Calculated properties

At the ωB97M-V without VV10//ωB97X-D3(BJ) level, gaseous HfF3(OH) (name: trifluoro(hydroxo)hafnium) (remark: not checked against measurements) shows a mean static electronic polarizability volume α′ of 5.82 Å3.
At the r²SCAN level, erbium at the hafnium position (Er_Hf) in monoclinic HfO2 shows a number of unpaired non-4f electrons (q = +1) of 0.0, a number of unpaired non-4f electrons (q = 0) of 1 and a number of unpaired non-4f electrons (q = -1) of 0.0.
At the HSE level, a carbon interstitial (C_i) in α-quartz SiO2 in P3221 (net spin 1 μB at charge +1 and 0 μB at charge 0) (remark: one charge is never the lowest (negative U); the same atoms are lower as another defect) shows a (+1/0) thermodynamic transition level above the valence band edge of 2.55 eV and a (+1/0) thermodynamic transition level below the conduction band edge of 5.27 eV.
According to r2SCAN + T-matrix and Boltzmann transport, N on O's site in α-Al2O3 in R-3c (charge -1, no free-carrier scattering, 1e20 defects/cm³) (remark: this method missed its lab check on dopants that give free carriers; the defect's scattering is probably a little low) has an average phonon-defect scattering rate at 2 THz due to force-constant changes only of 0.023 ns⁻¹, an average phonon-defect scattering rate at 3 THz due to force-constant changes only of 0.13 ns⁻¹, an average phonon-defect scattering rate at 4 THz due to force-constant changes only of 0.52 ns⁻¹, an average phonon-defect scattering rate at 6 THz due to force-constant changes only of 5.8 ns⁻¹, an average phonon-defect scattering rate at 8 THz due to force-constant changes only of 26 ns⁻¹ and an average phonon-defect scattering rate at 12 THz due to force-constant changes only of 72 ns⁻¹.
According to r2SCAN with semicore states, an In atom (bonded to 6 O at 2.08 to 2.32 Å) in amorphous In-Zn oxide (In:Zn = 5:1) (defect-free, quenched sample 2) (remark: such values missed their lab check, which had only other elements; a learned potential made the glass) has a ¹¹⁵In nuclear quadrupole coupling constant (C_Q) of -220 MHz.
According to optB88-vdW//rev-vdW-DF2, adsorbed Ta(CH3)2NCl2 on ε-TaN(10-11) (N termination) (remark: the same calculation in rev-vdW-DF2 missed its lab check; some starts fell apart, so it may be short-lived) has a reaction energy of formation from solid tantalum and the gases CH4, HCl, NH3 and H2 of -4.90 eV.
At the HSE06 on r2SCAN geometries level, an H atom (neighbours Ga at 1.61 Å (which has 3 O), Zn at 1.74 Å (3 O); nearest O at 2.77 and 2.81 Å) at an O vacancy holding one H (charge 0; as H on metal; the missing O was bonded to 1 Ga and 3 Zn; nearest metals Ga at 1.6 Å, Zn at 1.8 Å, Zn at 2.2 Å, Zn at 3.7 Å and Zn at 3.8 Å) in amorphous InGaZnO4 of low density (4.75 g/cm³) (remark: a learned potential made the glass; this form is never the stable one in HSE06) shows a s contribution to the local spin moment in the PAW sphere of 0.001 electrons.
At the r2SCAN+rVV10 level, an isolated W adatom on Ru(0001) under 3% biaxial tensile strain (remark: not checked against measurements) shows a lowest hopping diffusion barrier of 0.600 eV.
At the r²SCAN level, an In atom (bonded to 5 O; 3.58 Å from the defect) at an O vacancy holding two H (charge 0; as two H on metals; the missing O was bonded to 1 Ga and 2 Zn; nearest metals Zn at 1.8 Å, Zn at 1.9 Å, Ga at 2.4 Å, Zn at 3.3 Å and Ga at 3.3 Å) in amorphous In-Ga-Zn-O (In:Ga:Zn = 1:1:4) (remark: not checked against measurements; a learned potential made the glass; with the core hole its sign may differ) shows an In 1s binding energy shift without final-state effects, relative to the In average in the defect-free film of -0.08 eV and an In 1s binding energy shift in the initial-state approximation, relative to the same atom without the defect of -0.48 eV.
At the rev-vdW-DF2//r2SCAN+rVV10 level, tetrakis(dimethylamido)hafnium adsorbed on a full inhibitor layer of diethyl sulfide (bound by Et2S → C4H9S* + ½ H2; 2.7 per nm²), less one molecule per cell, on pristine Cu(111) (1.48 nm² cell) (remark: not checked against measurements) shows an energy change on adsorption of the intact molecule (negative if bound) of -0.85 eV.
According to r2SCAN-D4//ωB97X-D3(BJ), gaseous RuHCl3 (remark: a ground state's spin is unsure) has an ET − ES of -6.3 kJ mol⁻¹.
At the HISS level, interstitial Zn in zinc-blende SiGe in F-43m (an ordered alloy, net spin 1 μB at charge +1 and 0 μB at charge 0) (remark: such values missed their lab check) shows a 0 K emission peak width (FWHM) for capture of a CBM electron by the +1 charge state of 0.05 eV and a 0 K emission peak width (FWHM) for capture of a VBM hole by the 0 charge state of 0.05 eV.
According to r²SCAN, tellurium at the oxygen position (Te_O) in monoclinic ZrO2 (on the O site with 3 Zr neighbours at a mean 2.09 Å, net spin 0 μB at charge 0 and 1 μB at charge -1) (remark: such values missed their lab check) has a ΔE_rel at q = 0, initial geometry q = -1 of 0.67 eV, a Huang–Rhys factor S for relaxation in charge state 0 from the geometry of charge state -1 of 14, an effective vibrational energy ħΩ of the charge 0 state along the 0/-1 configuration coordinate of 37 meV and an effective vibrational energy ħΩ of the charge -1 state along the 0/-1 configuration coordinate of 29 meV.
According to rev-vdW-DF2, an ordered monolayer of the thiol C8H18S (R-SH → RS* + ½ H2, R = octyl) on bare W(110) (4.72 molecules per nm², 1 per cell) (remark: this kind of calculation missed its lab check) has a monolayer thickness (top atom of the uncoated surface to top atom of the molecules, excluding H) of 10.7 Å.
At the GGA-PBEsol level, cobalt at the carbon position (Co_C) in zinc blende SiC (charge +1, Co relaxed off the site, like an interstitial beside a vacancy) (remark: from a small supercell, whose images affect the defect strongly; rough, as a distortion around the defect is nearly unstable) shows a smallest eigenvalue of the on-site force-constant matrix of Co of 7.9 eV/Å², a Co self-force constant in the principal direction of intermediate stiffness of 21.8 eV/Å² and an on-site spring constant k_max of cobalt in the direction of greatest stiffness of 21.8 eV/Å².
At the r2SCAN+SOC level, Li2MgIn intermetallic in Fm-3m (remark: not checked against measurements) shows an electron-phonon interaction constant lambda of 0.384, a transport EPC constant λtr of 0.365 and an ωln (log-averaged phonon frequency) of 14.7 meV.
According to r2SCAN+rVV10, anatase TiO2 with 2 Y for Ti and 2 F for O in 8 formula units (lowest arrangement found, stress-free, space group P-1, the ideal anatase cell's axes a ≤ b) (remark: this method missed its lab check; the anatase cell is partly reconstructed) has a frequency of the a-polarised soft phonon of 88 cm⁻¹, a soft-mode frequency along the b axis of 88 cm⁻¹, a c-axis soft-mode frequency of 145 cm⁻¹, a soft-mode fraction of the ionic dielectric tensor component ε_ion,aa of 0.14, a fractional soft-mode contribution to ε_ion along b of 0.24 and a fraction of the c-axis ionic permittivity due to the soft mode of 0.13.
At the r2SCAN+rVV10 level, an isolated slab of 8 cation layers cleaved from bulk Fm-3m fluorite CeO2 parallel to (110) (bare) (remark: the same calculation in HSE06 missed its lab check; the k-mesh can miss a band edge) shows a bulk-referenced ionization potential (average of the two surfaces) of 5.51 eV.
At the HSE06 on r2SCAN+rVV10 geometries level, wurtzite AlN with Mg on an Al site paired with a vacant N site at the 180° domain wall on (10-10) (the zigzag inversion boundary IDB*, charge +2, defect at (0.333, 0.667, 0) and (-0.333, 0.333, 0) of the non-polar parent's cell, one defect per 93 Å² of wall, wall moving held flat) (remark: not checked against measurements) shows an Eb of the pristine domain wall (same wall area) of 3.071 eV.
At the PBEsol on rescaled r2SCAN geometries level, a free-standing 1.11 nm thick (0001) film of MoP in P-6m2 (7 atomic layers, both faces P-terminated, 300 K, current along [11-20]) (remark: not checked against measurements) shows a width-normalized ballistic conductance at ΔEF = -0.2 eV of 8.47 G₀/nm, a width-normalized ballistic conductance at ΔEF = -0.1 eV of 4.91 G₀/nm, a width-normalized ballistic conductance at ΔEF = +0.1 eV of 6.30 G₀/nm and a width-normalized ballistic conductance at ΔEF = +0.2 eV of 8.89 G₀/nm.
At the LC-ωPBE-D3(BJ)/SMD//B3LYP-D4 level, aqueous-phase scission of the germanium–silicon bond in GeH(GeH3)(SiH3)-SiH3 (a molecular model for SiGe) by the OH⁻ ion (3 further explicit waters, etchant at 1 mol/L, direct path with no adduct) (remark: this method missed its lab check; no saddle was found, so a constrained structure stands in for it) shows a Gibbs free energy of the first transition state (Ge–O formation, Ge–Si cleavage and H transfer) relative to the separated reactants at 25 °C of 143.0 kJ mol⁻¹.
At the scalar-relativistic ωB97M-V level, the isolated neutral Sr–W diatomic system (lowest electronic state found, relative to the separate atoms) (remark: not checked against measurements) shows an interaction potential at an internuclear distance of 0.35 Å of 9518.4 eV, an interaction potential at an internuclear distance of 0.4 Å of 6532.0 eV, an interaction potential at an internuclear distance of 0.45 Å of 4603.9 eV, an interaction potential at an internuclear distance of 0.5 Å of 3273.3 eV, an interaction potential at an internuclear distance of 0.6 Å of 1715.1 eV and an interaction potential at an internuclear distance of 0.7 Å of 974.5 eV.
According to r²SCAN, Al (remark: not checked against measurements) has a ballistic-limit conductance per cross-sectional area, current crossing the (001) plane of 1.47 ×10¹⁵ S/m², a ballistic-limit conductance per cross-sectional area, current crossing the (110) plane of 1.37 ×10¹⁵ S/m², a ballistic-limit conductance per cross-sectional area, current crossing the (111) plane of 1.40 ×10¹⁵ S/m² and a mean ballistic G/A, averaged over all planes of 1.41 ×10¹⁵ S/m².
At the LC-ωPBE-D3(BJ)/SMD//B3LYP-D4 level, the Si(NH2)(OH)2-NH2 + H3PO4 reaction in water (Si–N bond breaking, silicon nitride cluster model) (3 further explicit waters, etchant at 1 mol/L, an alternative to the lowest path found, associative path) (remark: this method missed its lab check; ωB97M-V's Si-N barriers are far below those from measured etch rates) shows an activation free energy at 25 °C (largest rise from the reactants or any earlier minimum) of 40.3 kJ mol⁻¹.
At the scalar-relativistic LDA level, the isolated neutral Cd–Ba diatomic system (lowest electronic state found, head-on collision, by centre-of-mass energy) (remark: not checked against measurements) shows an apsis of the collision at 1 eV of 2.610 Å, an apsis of the collision at 3 eV of 2.272 Å, an apsis of the collision at 10 eV of 1.889 Å, an apsis of the collision at 30 eV of 1.569 Å, an apsis of the collision at 100 eV of 1.248 Å and an apsis of the collision at 300 eV of 0.992 Å.
According to r2SCAN+rVV10, SiH3(NiPr2) adsorbed on β-Si3N4(0001) with 6.0 NH2 and 6.0 NH per nm² (coverage 0.67 per nm², intact) has a substrate deformation energy E_def,sub of 0.01 eV, an adsorbate preparation energy of 0.02 eV, an interaction energy of the strained adsorbate and surface in the distortion/interaction analysis of -0.57 eV and an adsorption energy contribution from nonlocal vdW correlation of -0.39 eV.
At the LC-ωPBE level, threefold-coordinated Si with back bonds to one Ge, one O and one Si near the interface of HfO2/SiO2 on Si-strained Si0.5Ge0.5(001) (0.7 Å into the Si0.5Ge0.5 from interface 1, the upper (001) face of Si0.5Ge0.5 against SiO2, total charge 0, reaction: Si• + HF → Si-F + H) (remark: one path at one site in one model; the released atom ends up bonded, not free; an end point may not be fully relaxed; not checked against measurements) shows a forward activation energy of 1.47 eV, an energy of the transition state relative to the final state of 2.15 eV and a reaction energy, ΔE of -0.68 eV.
According to LAK, Ni13Ga9 intermetallic in C2/m (r2SCAN structure, axes b < c < a) has a resistivity × mean free path (constant MFP, based on direction-averaged conductivity) of 17.5 ×10⁻¹⁶ Ω m².
At the r2SCAN-D4//ωB97X-D3(BJ) level, the gas-phase ion-pair dissociation e⁻ + TeCl3 → TeCl2⁺ + Cl⁻ + e⁻ (remark: not checked against measurements) shows a thermochemical threshold Eth(0 K) of 6.99 eV.
According to harmonic transition-state theory on RPBE//rev-vdW-DF2, the reaction RhCp(CO)2* → Rh(CO)2* + (Cp)* on Rh(111) precovered with 5.1 O per nm² (1.57 nm² cell) (remark: a lower path may have been missed; DFT didn't follow the whole path; may be too fast, as any rise to the separated fragments isn't counted) has a log10 of the rate constant of the forward reaction in s⁻¹ at 200 °C of -3.0, a log10 of the rate constant of the forward reaction in s⁻¹ at 300 °C of -0.1, a log10 of the rate constant of the forward reaction in s⁻¹ at 400 °C of 1.9 and a log10 of the reactive uptake coefficient at 300 °C, excluding site blocking by the layer of -12.6.
According to RPBE//rev-vdW-DF2, COH* → CO* + H* on Ir(111) has a forward activation barrier from the adsorbed reactant of 1.13 eV.
At the a collision-limit estimate on ωB97M-V//PBE0-D3(BJ) level, the gas-phase reaction Sn(triaz)2 → Sn(triaz) + triaz (triaz: 1,3-diisopropyltriazenido) (remark: not checked against measurements) shows a log10 of the upper-bound first-order rate constant (s⁻¹) in the high-pressure limit at 200 °C of -11.0, a log10 of the upper-bound first-order rate constant (s⁻¹) in the high-pressure limit at 300 °C of -5.2 and a log10 of the upper-bound first-order rate constant (s⁻¹) in the high-pressure limit at 400 °C of -1.2.